First-principles data

| Crystal | Space group | Theory | Mean atomic volume [Å3/atom] |
|---|---|---|---|
| tetragonal FeNi$_5$Al$_2$ | I4/mmm | EAM (force field) | 12.3 |
| cubic NbCo$_2$Ge | Fm-3m | MACE-MPA-0 (machine-learned potential) | 13.0 |
| MoPt3Si5 | P3m1 | PET-OMat-S (machine-learned potential) | 16.6 |
| cubic WPd$_3$ | Pm-3m | DFT-PBEsol | 14.7 |